According to DFT-PBE, monoclinic Li4HgGeO4 in C2/m has a formation energy of -1.28 eV per atom.
At the rSCAN level, Ge2Si in I4/mmm (remark: doubtful: it includes the strain energy of another functional's geometry) shows a formation energy of 0.62 eV per atom.
According to DFT (r2SCAN), NaCl-type HfC has a formation energy of -1.14 eV per atom. As measured, it has a formation enthalpy of -225.9 kJ/mol (cubic, 298 K).
At the PBE+D3(BJ) level, orthorhombic B2NP in Pmm2 shows a formation energy of -0.25 eV per atom.
At the DFT (LDA) level, AgSbO2 in Pmc21 shows a formation energy of -0.80 eV per atom.
At the vdW-DF-C09 level, tetragonal Sr2ZrSnO6 in P4/m (remark: doubtful: it includes the strain energy of another functional's geometry) shows a formation energy of -3.04 eV per atom.
At the WC level, monoclinic Cs5RbCl6 in P2/m shows a formation energy of -2.22 eV per atom.
According to PET-MAD-S 1.6 (machine-learned potential), In2AsSb in P3m1 has a formation energy of -0.27 eV per atom.